DFT results

crystal & space group & system & theory & remark & result \\
\hline
CaLaRu2Sn2 & P4mm & +4.5% biaxial strain in the (001) plane & MACE-MPA-0 (machine-learned potential) & without LO-TO splitting & highest zone-center phonon 160 cm⁻¹ \\
ThSrCl6 & R-3 & +2.25% shear strain between [11-20] and [0001] & r2SCAN+D4 & - & lowest optical phonon at the zone centre (negative if imaginary) 49.14 cm⁻¹; mean electronic relative permittivity 2.820; long-wavelength refractive index (mean over directions) 1.679 \\
In7P2As2Sb3 & R3m & - & PET-OMat-S (machine-learned potential) & - & formation energy -0.14 eV per atom \\
ZnCdMg2O4 & P4mm & -4.5% biaxial strain in the (001) plane, other dimensions held & DFT (r2SCAN) & - & energy relative to the unstrained cell 60.28 meV/atom; mean in-plane stress, positive in tension -22.27 GPa \\
AlTlCaS4 & Cmcm & - & DFT (PBEsol) & doubtful & hole mass (harmonic mean over directions) 1.373 m_e \\
SrThRbCsS4 & P2/m & - & DFT (PBEsol) & - & shear modulus (Hill average) 21.94 GPa; Young's modulus (Hill average) 55.43 GPa; Poisson's ratio (Hill average) 0.263; longitudinal speed of sound in a polycrystal 3.876 km/s; transverse speed of sound in a polycrystal 2.197 km/s \\
Na2Mg2AsSb & P4mm & - & PET-OMat-S (machine-learned potential) & - & lowest optical phonon at the zone centre (negative if imaginary) 69.27 cm⁻¹ \\
Zn2RuY2 & I4/mmm & - & DFT (r2SCAN) & - & Drude plasma energy (mean over directions) 4.614 eV; Drude plasma energy (in the basal plane) 4.032 eV; Drude plasma energy (along c) 5.601 eV; resistivity times mean free path, ρλ (mean over directions) 17.03 10⁻¹⁶ Ω m²; resistivity times mean free path, ρλ (in the basal plane) 24.34 10⁻¹⁶ Ω m²; resistivity times mean free path, ρλ (along c) 10.64 10⁻¹⁶ Ω m² \\
InRh2Fe & P4/mmm & -4.5% uniaxial strain along [100], other dimensions held & PBEsol+DMFT & - & largest lasting moment of a d shell in the paramagnet 2.947 μB; largest instantaneous moment of a d shell 3.084 μB \\
SnSr2I6 & C2/m & - & rVV10 & - & calculated band gap 2.28 eV \\
AlGa2ScO6 & R-3 & - & hybrid DFT (HSE06) & without LO-TO splitting & highest zone-center phonon 709 cm⁻¹ \\
Mg3NbIr4 & P4/mmm & - & PBEsol+SOC & doubtful: it includes the strain energy of another functional's geometry & formation energy -0.43 eV per atom \\